Calculated properties

formula & space group & system & functional & result \\
\hline
L21 Ni$_{2}$ZrSn & - & - & DFT-r2SCAN & shear modulus 54.1 GPa; Young's modulus 146 GPa \\
LiYS2 & Cm & no spin & DFT-r2SCAN & density 3.19 g/cm³; cohesive energy 4.99 eV/atom \\
NaCrTiO$_{4}$ & P2/m, No. 10 & - & DFT-r2SCAN & density 3.74 g/cm³; cohesive energy 5.65 eV/atom \\
HfZr4SnSb3 & C2/m & - & DFT-r2SCAN & energy of formation -0.7 eV per atom \\
NaInGe$_{2}$O$_{6}$ pyroxene & - & - & DFT-HSE06 & calculated band gap 4.4 eV \\
Cu$_{4}$Mn$_{3}$O$_{8}$ & P2/m, No. 10 & - & DFT-r2SCAN & largest atomic moment 3.30 μB; magnetisation 0.57 T \\
Pr3ZnBi5 & P63/mcm & - & DFT-r2SCAN & density 9.48 g/cm³; states at Fermi level 0.602 per eV per atom \\
TmRu$_{3}$B$_{2}$ & P6/mmm, No. 191 & - & DFT-PBE & density 10.44 g/cm³; energy above competing phases -11 meV/atom; states at Fermi level 0.61 per eV per atom \\